Simulation summary

Calculations on one HF molecule in amorphous Si40O70 cell representing SiOₓ at x = 1.75 (at one cell's lowest site, centred 2.54 Å from the nearest atom of the undisturbed glass, closest contact H to O 1.63 Å) with r2SCAN on r2SCAN+rVV10 geometries (remark: not checked against measurements; the glass is a bond-switching model) yield an insertion energy (from the gas phase, negative when bound) of -0.39 eV.
Calculations on a Ca–F defect pair (CaHf–FO) in monoclinic HfO2 (charge 0, spin 1/2, on the O site with 3 Hf at a mean 2.08 Å, about C1 symmetry, nucleus: Hf with 7 O at 2.04 to 2.24 Å, 3.19 Å from the atom with the most spin) with HSE06 (remark: this charge is never the stable one; the isotropic part lacks core polarization) yield an isotropic component of the ¹⁷⁷Hf hyperfine tensor of -5.84 MHz and a ¹⁷⁷Hf dipolar HFC A_dip (A∥ = A_iso + 2A_dip) of -0.24 MHz.
Calculations on a free-standing 0.71 nm thick (0001) film of WC [P-6m2] (5 atomic layers, both faces W-terminated, with 6.8 H atoms/nm² adsorbed in an ordered layer on the top face, 300 K, current along [11-20]) with PBEsol on rescaled r2SCAN geometries (remark: not checked against measurements) yield a ballistic conductance per unit width at E − EF = -0.2 eV of 5.87 G₀/nm, a ballistic conductance per unit width at E − EF = -0.1 eV of 6.35 G₀/nm, a ballistic conductance per unit width at E − EF = +0.1 eV of 6.58 G₀/nm and a ballistic conductance per unit width at E − EF = +0.2 eV of 6.31 G₀/nm.
Calculations on Li replacing Ga (LiGa) in β-Ga2O3 (charge +1, spin 3/2, on the Ga site with 4 O at a mean 1.84 Å, about Cs symmetry, nucleus: O with 2 Ga at 1.89 to 2.01 Å and 1 Li at 1.92 Å, 2.98 Å from the atom with the most spin, mean of 2 alike) with r2SCAN on HSE06 geometries (remark: the ground state is unsure; in a test radical the isotropic part was over 25% off the all-electron value) yield a Fermi contact hyperfine coupling a_iso of ¹⁷O of -34.1 MHz and an anisotropic part b of the ¹⁷O hyperfine interaction (A∥ = a_iso + 2b) of -38.2 MHz.
With HSE06, we obtain for an O vacancy near the interface of amorphous La2O3 on amorphous HfO2 (5.4 Å into the amorphous HfO2 from interface 1, at a site bonded to 3 Hf) (remark: one site in one model; a metastable level; not converged with the cell's size; this method missed its lab check) a +1/0 CTL referenced to the VBM of amorphous La2O3 of 3.57 eV, a depth of the (+1/0) defect level below the conduction band edge of amorphous La2O3 of 1.15 eV, a +1/0 CTL referenced to the VBM of amorphous HfO2 of 4.25 eV and a depth of the (+1/0) defect level below the conduction band edge of amorphous HfO2 of 1.31 eV.
With HSE06, we obtain for an O vacancy with added F near the interface of HfO2/SiO2 on Si(001) (0.1 Å into the amorphous SiO2 from interface 1, the upper (001) face of Si against SiO2) (remark: one site in one model; not checked against measurements) a F binding energy at fixed charge state q = 0 (free-atom reference, positive = bound) of 3.69 eV, a F binding energy at fixed charge state q = -1 (free-atom reference, positive = bound) of 5.97 eV, a binding energy Eb with respect to a free F atom (EF at the Si VBM, Eb > 0 if bound) of 4.64 eV, a binding energy referenced to a single F atom in vacuum (Fermi level midway between the Si VBM and CBM, positive for exothermic binding) of 4.08 eV and a BE relative to gas-phase atomic F (EC − EF = 0 in Si, positive = favorable binding) of 3.97 eV.
With G0W0@r2SCAN + r2SCAN relaxation energies, we obtain for B on O's site in alpha-Al2O3 [R-3c] (remark: an unsure finite-size correction; a charge may not be stable; the host's gap may be too narrow; not converged with the cell's size; not checked against measurements) a (5+/4+) level relative to the valence band maximum of 3.12 eV and a (4+/3+) level relative to the valence band maximum of 2.88 eV.
Calculations on the reaction Ni(iPr-dad)2* → Ni(CH3CH(CH3)NCHCHNC(CH3)CH3)(iPr-dad)* + H* on Ni/Si-terminated NiSi(111) precovered with 0.6 iPr-dad per nm² (1.54 nm² cell, iPr-dad: 1,4-diisopropyl-1,4-diazabutadiene) with rev-vdW-DF2 (remark: this method missed its lab check on clean surfaces' barriers; any barrier to entering the layer is left out) yield a TS energy vs. gas-phase reactant of -0.18 eV.
Calculations on V on Ti's site in TiSi [Pnma] with r2SCAN yield a Bader charge on V of 0.90 e, a local magnetic moment on V of 0 Bohr magnetons, a relaxation volume of -3.7 Å3, a d_min(V-Si) of 2.52 Å and a d_min(V-Ti) of 3.19 Å.
Calculations on the reaction H2S(g) → S(surface) + H2(g) on 4H-SiC(11-20) with 7.5 S per nm² adsorbed onto the initially bare surface (1.07 nm² cell) with r2SCAN+rVV10 (remark: this method missed its lab check on metals) yield a mean reaction energy between zero coverage and this coverage of -1.37 eV.
Calculations on Bi replacing Y (BiY) in C-type Y2O3 (on the Y site with 6 O neighbours at a mean 2.28 Å, net spin 1 μB at charge -1 and 0 μB at charge -2, in a metastable form at charge -1) with HISS + one-dimensional multiphonon theory with HSE06 coupling (remark: one charge is never the lowest (negative U); other routes probably dominate; such values missed their lab check badly, and real capture can be far faster) yield an electron-capture cross section of the -1 charge state at 300 K, direct multiphonon process of 8.1e-18 cm².
With r2SCAN, we obtain for InAs [F-43m] (under a constant hydrostatic pressure of 4 GPa, in tension along [111], other stresses relaxed, stress and strain counted from the hydrostatic state) a minimum In–As distance at maximum stress among atoms that are neighbors in the unstrained crystal of 2.63 Å and a longest In-As distance at maximum stress among pairs that are neighbours in the undeformed lattice of 3.04 Å.
Calculations on hydrolytic cleavage of the silicon–oxygen bond of the SiO2 model compound Si(OH)2F-OSiH3 by H2O in an aqueous medium (6 further explicit waters, in pure water, associative path) with ωB97M-V/SMD//B3LYP-D4 (remark: this method missed its lab check) yield a Δ‡G at 25 °C (greatest increase from the reactants or any preceding local minimum) of 48.0 kJ/mol and a log₁₀(k_TST/s⁻¹) per bond (pure H₂O, 25 °C) of 4.4.
Calculations on a Pd adatom on Ir(100) with transition-state theory on PBEsol with r2SCAN+rVV10's prefactor (remark: the same calculation in r2SCAN+rVV10 missed its lab check on barriers) yield a single-path hopping rate in the most favourable direction at 25 °C of 0.0015 s⁻¹, a single-path hopping rate in the most favourable direction at 100 °C of 1.8 s⁻¹, a single-path hopping rate in the most favourable direction at 250 °C of 5600 s⁻¹ and a single-path hopping rate in the most favourable direction at 400 °C of 490000 s⁻¹.
Calculations on SiH(NMe2)3 adsorbed on bare hexagonal La2O3(0001) (coverage 0.83 per nm², intact) with r2SCAN+rVV10 yield a shortest N-La bond length between adsorbate and surface of 2.82 Å, a shortest H-La bond length between adsorbate and surface of 2.52 Å, a shortest Si-O bond length between adsorbate and surface of 1.67 Å, a largest change in d(Si–H) from the free to the adsorbed molecule of 0.231 Å, a largest change in d(Si–N) from the free to the adsorbed molecule of 0.092 Å and a largest change in d(C–N) from the free to the adsorbed molecule of 0.018 Å.
With HISS, we obtain for interstitial O atom in the vicinity of the a-ZrO2/a-Al2O3 interface (2.7 Å into the amorphous ZrO2 from interface 1, bonded to 1 Al + 1 O at charge +2, bonded to 3 Al at charge -2) (remark: one site in one model; shallow levels aren't counted; includes a wider rearrangement of the stack; the defect moves or rebonds away from this site; its depth differs with its charge) a q(EF = E_VBM), a-ZrO2 of 2 e and a most stable charge state when EF lies at the CBM of a-ZrO2 of -2 e.
With rev-vdW-DF2, we obtain for Al(CH3)2Cl(ads) → Al(CH3)Cl(ads) + CH3(ads) on the Al-terminated (100) surface of RuAl at a CH3 precoverage of 6.5 nm⁻² (1.07 nm² cell) (remark: this method missed its lab check on clean surfaces' barriers; an adsorbed state may be short-lived; the saddle has no imaginary mode on a rigid slab; the layer rearranges into a higher form than its reference, and a lower one may exist) a transition-state energy relative to the adsorbed reactant of 1.36 eV.
With PW6B95-D3(BJ)//ωB97X-D3(BJ), we obtain for the gas-phase abstraction Ir(EtCp)(CO)2 + NH2 → Ir(cyclo[C(CH2CH2)CHCHCHCH])(CO)2 + NH3 (remark: the same calculation in ωB97M-V missed its lab check on transition metals' reaction enthalpies) a ΔrH(298 K) of -23.1 kJ/mol.
With r2SCAN molecular dynamics, we obtain for one impact of a neutral 25 eV He atom on bare (110) face of Mo (incident along the normal, aimed at a point 0.1 Å from the highest Mo atom, on a line that passes 0.10 Å from Mo at the top and 1.47 Å from Mo 2.1 Å below the top, slab at 0 K, at the moment of the greatest force on the projectile) (remark: one trajectory, not a mean) a force felt by the impacting particle of 107.8 eV/Å, a rNN(projectile–Mo) of 0.96 Å, a signed depth of the projectile from the uppermost host atom (positive downward) of -0.94 Å and a kinetic energy E_kin of the bombarding particle of 0.29 eV.
Calculations on solid C7H20BNSi (SMILES [BH3-][N+]1([Si](C)(C)C)CCCC1) (molecular crystal, space group P21/c, 4 formula units per primitive cell) with rev-vdW-DF2 (remark: this method missed its lab check on differences between like compounds; this functional's sublimation energies depend on the pseudopotentials) yield a magnitude of the static lattice energy (vibrations neglected) of 102.8 kJ/mol, a molar enthalpy of sublimation at T = 298 K of 98.0 kJ/mol, a negative of the intermolecular lattice energy of 105.6 kJ/mol and a monomer relaxation energy E(optimized) − E(crystal geometry) of -2.8 kJ/mol.
Calculations on crystalline AlP (F-43m) containing 6.25 C_P impurities per hundred P sites (1.5×10²¹ cm⁻³) (periodic array of neutral dopants, at the undoped r2SCAN lattice, no spin-orbit coupling) with r2SCAN (remark: not checked against measurements) yield a rigid-band EV − EF of the undoped host at the same hole density of 0.207 eV and a DOS(EF) of the pristine host under equivalent rigid-band hole doping of 1.1e+22 per eV per cm³.
Calculations on Y replacing In (YIn) in Al3InP4 [P-43m] (an ordered alloy) with HSE06 yield an only stable charge state q of 0.00 e.
Calculations on an O atom (bonded to 3 In and 1 Zn; 3.33 Å from the defect) at an O vacancy holding one H (charge -1; as H on metal; the missing O was bonded to 1 In, 1 Ga and 2 Zn; nearest metals Ga at 1.8 Å, Zn at 1.8 Å, In at 2.4 Å, Zn at 2.4 Å and Ga at 2.6 Å) in a-InGaZnO (In:Ga:Zn = 3:2:1) with HSE06 on r2SCAN geometries (remark: such values missed their lab check; a learned potential made the glass; it may ionize in a larger cell; metals trap two of the electrons, and in HSE06 such forms are almost never as stable as charge +1) yield a ¹⁷O quadrupolar coupling constant C_Q of -2.51 MHz.
With HSE06 on r2SCAN geometries, we obtain for In on Cd's site at the Te core of the 30° Shockley partial in CdTe [F-43m] (Burgers vector 1/6⟨112⟩, line along ⟨110⟩, glide plane (111), lowest core structure found, one defect per 18.5 Å of line) (remark: not checked against measurements) a most stable charge state at the dislocation core with the Fermi level 57% of the way up the gap of 1 e and an equilibrium charge state q in the bulk for EF = E_VBM + 57% of Eg of 1 e.